DFT results

DFT-PBEsol gives AgCuAl (No. 156) (at 9 GPa) a lowest zone-center optical phonon frequency (negative if imaginary) of 93.65 1/cm. DFT (LDA) predicts that fluorite-type CoSi2 has a density of states at the Fermi energy of 0.333 states/eV per atom, a Fermi-surface average of vF of 7.705 10⁵ m/s, a shear modulus (VRH average) of 77.50 GPa, a Hill Young's modulus EH of 205.8 GPa, an elastic stiffness constant C11 of 273.3 GPa and an elastic stiffness constant C12 of 162.2 GPa. Measurements on it find a Young's modulus of 160 GPa, a C11 of 225 GPa (single crystal, 298 K, ultrasonic) and a C12 of 138 GPa (single crystal, 298 K, ultrasonic). DFT-PBEsol predicts that Ni4HfZrSi4 (No. 65) (+1% uniaxial strain along [010], other dimensions held) has a theoretical band gap Eg of 0.00 eV. DFT-PBE gives ScF3 (Pm-3m) (remark: doubtful) an effective mass of electrons of 1.67 mₑ. DFT-PBE predicts that TiAl (No. 187) has a cell volume per atom of 16.7 Å³/atom. DFT-PBEsol predicts that CdHgZn2Se4 (No. 156) has a cell volume per atom of 25.3 Å³/atom. HSE06@PBE gives Li2CaTa2O7 (No. 139) a theoretical band gap Eg of 4.00 eV. PET-OMAD-S+D3(BJ) (machine-learned potential) predicts that Mo2SSe2Te (No. 156) (at 8 GPa) has a lowest zone-center optical phonon frequency (negative if imaginary) of 50.34 1/cm. SevenNet-0 (machine-learned potential) predicts that K5NI2 (No. 123) has a lowest zone-center optical phonon frequency (negative if imaginary) of -49.32 1/cm. rev-vdW-DF2 predicts that SiGe (No. 6) (+2% biaxial strain in the (001) plane) (remark: doubtful: the gap is so narrow that the bands may be crossed or inverted) has a theoretical band gap Eg of 0.14 eV. As measured, Si0.5Ge0.5 (alloy, amorphous) has an optical gap of 1.45 eV (film, hydrogenated a-Si,Ge:H, about 50 at.% Ge, glow discharge, Tauc plot). revTPSS predicts that GeSe (P63mc) (at 2 GPa) (remark: doubtful: it includes the strain energy of another functional's geometry) has an enthalpy relative to the rock-salt phase of 234.4 meV/atom. rSCAN gives W (Im-3m) a compression modulus of 321 GPa. When it is measured, the bulk modulus is 323 GPa (bcc).